formula; space group; theory; average electron effective mass [mₑ]
Ba2CuPaS5; #36; r2SCAN+rVV10; 11.00
Sr2GaNbO6; I4/m; DFT (r2SCAN); 1.90
Y2O2(CN2) (yttrium oxycyanamide); #194; DFT (r2SCAN); 0.83
Na4SeS; #141; r2SCAN+rVV10; 0.29